DFT results

With ωB97M-V//ωB97X-D3(BJ), we obtain for the gas-phase dissociation SbCl2(NMe2)⁻ → SbCl(NMe2)⁻ + Cl (remark: not checked against measurements) a dissociation energy at 0 K of 3.39 eV.